Calculated properties

Sn₈Au₂Pd₃Ag (Pm)
functional: DFT-HSE06
calculated band gap E_g: 0.0 eV

Zn₄SbP₃Br₄ (Cm)
functional: PET-OMAD-S+D3(BJ) (machine-learned potential)
enthalpy of formation: -0.6 eV per atom

Mg2CoPN4 (I-42m)
functional: MS-B86bl
calculated band gap E_g: 0.0 eV

Mg₆Te₅Se (C2/m)
functional: DFT-r2SCAN
modulus of rigidity (Hill average): 35.42 GPa
polycrystalline Young's modulus (Hill): 86.70 GPa
Poisson's ratio (Hill): 0.224
polycrystalline longitudinal sound velocity: 4.591 km s⁻¹
aggregate shear-wave velocity V_S: 2.738 km s⁻¹